DFT results

Calculations on triclinic Li12Cu10Te11 (P1) with an optimally tuned hybrid (PBE-based, with a spin-orbit correction) yield a calculated excess of the least direct gap over the band gap, by the optimally tuned hybrid of 0.31 eV.
Calculations on orthorhombic ordered Li2CuAs0.5P0.5 (Pmn21) with an optimally tuned hybrid (PBE-based, with a spin-orbit correction) yield a calculated excess of the least direct gap over the band gap, by the optimally tuned hybrid of 0.42 eV.
Calculations on trigonal MgSi4C4O (P3m1) with an optimally tuned hybrid (PBE-based) yield a calculated excess of the least direct gap over the band gap, by the optimally tuned hybrid of 1.17 eV, a tuned share of exact exchange at short range of 29.1 % and a spread of the Wannier function that it's tuned on of 1.98 Å².
With an optimally tuned hybrid (PBE-based, with a spin-orbit correction), we obtain for orthorhombic ordered RbCd0.5Zn0.5HTe (Pna21) a calculated excess of the least direct gap over the band gap, by the optimally tuned hybrid of 0.00 eV.
With an optimally tuned hybrid (PBE-based, with a spin-orbit correction), we obtain for rhombohedral CaMg2Zr3N6 (R3m) a calculated excess of the least direct gap over the band gap, by the optimally tuned hybrid of 0.56 eV.
Calculations on tetragonal MgZn2Te3 (I-4m2) with an optimally tuned hybrid (PBE-based, with a spin-orbit correction) yield a calculated excess of the least direct gap over the band gap, by the optimally tuned hybrid of 0.00 eV.
With an optimally tuned hybrid (PBE-based, with a spin-orbit correction), we obtain for monoclinic Li2MgHfO4 (P2/c) a calculated excess of the least direct gap over the band gap, by the optimally tuned hybrid of 0.19 eV.
Calculations on hexagonal ordered In0.25Al0.75S (P63/mmc) with an optimally tuned hybrid (PBE-based, with a spin-orbit correction) yield a calculated excess of the least direct gap over the band gap, by the optimally tuned hybrid of 0.00 eV.
With an optimally tuned hybrid (PBE-based, with a spin-orbit correction), we obtain for monoclinic Cd2ZnSe3 (Cc) a calculated excess of the least direct gap over the band gap, by the optimally tuned hybrid of 0.00 eV.
With an optimally tuned hybrid (PBE-based, with a spin-orbit correction), we obtain for wurtzite ZnS (P63mc) a calculated excess of the least direct gap over the band gap, by the optimally tuned hybrid of 0.00 eV.
Calculations on SrCaSe2 (R-3m) with an optimally tuned hybrid (PBE-based, with a spin-orbit correction) yield a calculated excess of the least direct gap over the band gap, by the optimally tuned hybrid of 0.90 eV.
Calculations on orthorhombic LiZn2BS4 (Pmc21) with an optimally tuned hybrid (PBE-based, with a spin-orbit correction) yield a calculated excess of the least direct gap over the band gap, by the optimally tuned hybrid of 0.00 eV.